1. an extra Rh atom in amorphous Ge2As3Se5, charge +1, mean over cells: r2SCAN meta-GGA (remark: a learned potential made the glass; the guest binds to a flaw of the glass in some cells) Bader charge of rhodium (Rh) at the beginning of the diffusion hop -0.04 e, net spin moment at the initial site of the migration path 0.0 Bohr magnetons, d_min(Rh–X), X = any atom, migration initial state 2.35 Å, strain energy of the glass in the initial state of migration 1.69 eV
2. excess Rh atom in non-crystalline GeSe, q = +3, average of the lowest-energy sites of the cells: r2SCAN meta-GGA (remark: a learned potential made the glass) QTAIM charge of Rh -0.14 e, total spin magnetic moment 0.0 Bohr magnetons
3. Nb2N (P-31m), Rh migration by the interstitial mechanism: r2SCAN meta-GGA QTAIM charge of Rh in the ground-state configuration -1.08 e, m_Rh, lowest-energy state 0 Bohr magnetons, relaxation volume Ω_rel of the lowest-energy state 15.5 Å^3, closest Rh-Nb contact in the lowest-energy structure 2.41 Å, closest Rh-N contact in the lowest-energy structure 2.62 Å